Computed values

* Hf(OiPr)4 adsorbed on Si0.5Ge0.5(100)-(2×1), with one H on each dimer atom, coverage 0.41 per nm², intact: r²SCAN+rVV10 (remark: one random arrangement of the alloy; at best metastable, as a reacted form is lower in r2SCAN+rVV10) minimum nonbonded Hf(ads)···H(surf) distance 3.40 Å, largest change in Hf-O bond length on adsorption 0.018 Å